Compound & Symmetry & Method & Total (electronic + ionic) dielectric constant ε$_0$ for screening of a point charge \\
\hline
Li$_2$Ca$_6$Mg$_3$ZrS$_{12}$ & C2/m, #12 & r²SCAN & 15.3 \\
Hg$_3$Cd$_2$Be$_5$Te$_{10}$ & I$\bar{4}$2d, #122 & r²SCAN+rVV10 & 12.6 \\
As4TeSe5 & Cm & r²SCAN+rVV10 & 51.0 \\
monoclinic Cu2MgSiTe3S & Cm & r²SCAN+rVV10 & 10.4 \\
Li$_2$MgZnP$_2$ & I$\bar{4}$2d, #122 & r²SCAN & 13.0 \\
BaSr$_3$In$_2$O$_6$Cl$_2$ & P$\bar{4}$2$_1$m, #113 & r²SCAN+rVV10 & 15.0 \\
LiBiS$_2$ & R$\bar{3}$m, #166 & r²SCAN+rVV10 & 91.7 \\
LuWN$_3$ & C2/c, #15 & LDA & 15.1 \\